TaNb3Co4P4 (space group Pm) by r2SCAN -> shortest distance from Nb to its first shell of neighbours 2.540 Å, longest distance from Nb to its first shell of neighbours 2.991 Å
GaNbO4 (space group C2/m) by r2SCAN -> shortest distance from Nb to its first shell of neighbours 1.796 Å, longest distance from Nb to its first shell of neighbours 2.318 Å
Nb2Ni7 (space group C2/m) by r2SCAN -> shortest distance from Nb to its first shell of neighbours 2.631 Å, longest distance from Nb to its first shell of neighbours 3.340 Å
ordered Nb0.5Ta1.5C (space group C2/m) by r2SCAN -> shortest distance from Nb to its first shell of neighbours 2.195 Å, longest distance from Nb to its first shell of neighbours 2.195 Å
ordered Nb3In0.5Ga0.5 (space group Pm-3), +1.2% uniaxial strain parallel to [111] by r2SCAN (remark: doubtful: the cells may differ in a second way, such as a distortion that only some of them made, so their differences needn't come from the stated change) -> shortest distance from Nb to its first shell of neighbours 2.548 Å, longest distance from Nb to its first shell of neighbours 3.273 Å
Nb6FeBi2 (space group P-62m), -3% biaxial strain in the (11-20) plane by r2SCAN (remark: doubtful: the cells may differ in a second way, such as a distortion that only some of them made, so their differences needn't come from the stated change) -> shortest distance from Nb to its first shell of neighbours 2.423 Å
Nb3VSe10 (space group Pm) by r2SCAN+D3(BJ) -> shortest distance from Nb to its first shell of neighbours 2.276 Å, longest distance from Nb to its first shell of neighbours 2.888 Å
Ga4TaNb3O16 (space group C2) by HSE06 -> shortest distance from Nb to its first shell of neighbours 1.878 Å, longest distance from Nb to its first shell of neighbours 2.142 Å